| Crystal | Symmetry | expt. | Functional | net spin moment [μB/atom] |
|---|---|---|---|---|
| PtLaO | Cmcm, no. 63 | - | LDA | 0.00 |
| Ba3AlO4F | Pnma | - | r²SCAN | 0.00 |
| Pt2Hg | P-3m1 | - | optB86b-vdW | 0.00 |
| ordered CdSe0.25S0.75 | P-43m, no. 215 | - | r2SCAN+rVV10 | 0.00 |
| Ta13Zn14S15 | P-4m2, no. 115 | - | r²SCAN | 0.00 |
| CuSbTeSe | Cmc21 | - | HSE | 0.00 |
| NbMg2LaN4 | P3_121, no. 152 | - | r²SCAN | 0.00 |
| LuReN2 | I-42d | - | r²SCAN | 0.00 |
| AgLaOTe | P4/nmm, no. 129 | - | r²SCAN | 0.00 |
| GaCdNi3Ge | P-6m2, no. 187 | - | r²SCAN | 0.00 |
| ferric oxide (Fe2O3) | Cmc2_1, no. 36 | Fe2O3 (maghemite): saturation moment per atom = 0.472 μB (powder) | r2SCAN+U | 0.00 |
| Ag3PSe4 | C2, no. 5 | - | r2SCAN+rVV10 | 0.00 |
| Be7ZnCd2Te10 | P1, no. 1 | - | r2SCAN+rVV10 | 0.00 |
| Mo4Nb2O17 | P-1, no. 2 | - | r²SCAN | 0.00 |
| magnesium silicon arsenide (MgSiAs2) | P-42c, no. 112 | - | r²SCAN | 0.00 |
| CdMg2Ag2Te4 | C2/m, no. 12 | - | r2SCAN+rVV10 | 0.00 |
| ZrTlCsTe2Se | P2_1/c, no. 14 | - | r²SCAN | 0.00 |
| Ca4Li2SbAsO2 | P4/mmm, no. 123 | - | r2SCAN+rVV10 | 0.00 |
| V4C2P | Cmcm | - | r²SCAN | 0.00 |
| Mo3O7F2 | C2, no. 5 | - | r²SCAN | 0.00 |
| V2ScAgTe4 | P2_1/m, no. 11 | - | r²SCAN | 0.00 |
| CaNaKSiS4 | P2, no. 3 | - | HSE | 0.00 |
| TlRbSe | R3m, no. 160 | - | r2SCAN+rVV10 | 0.00 |
| BaZnH(BO3) | P-6 | - | HSE | 0.00 |